DFT results

We ran HSE06 on r2SCAN geometries on the nearest metal to an H on metal at an O vacancy holding one H (charge -1; with two electrons trapped on metals) in amorphous In-Ga-Zn oxide (In:Ga:Zn = 5:1:6) (remark: such values missed their lab check; a learned potential made the glass; most sites may ionize in a larger cell; some sites aren't minima in HSE06; some sites include a lasting rearrangement of the glass; most sites are probably less stable than at charge +1) and found that its size of the quadrupole coupling C_Q of ⁶⁷Zn (mean over 13 sites where that is Zn) is 19.2 MHz, its size of the quadrupole coupling C_Q of ⁶⁷Zn (lowest of 13 sites where that is Zn) is 6.9 MHz, its size of the quadrupole coupling C_Q of ⁶⁷Zn (highest of 13 sites where that is Zn) is 29.5 MHz and its scatter (1σ) of the size of the quadrupole coupling C_Q of ⁶⁷Zn (over 13 sites where that is Zn) is 6.2 MHz.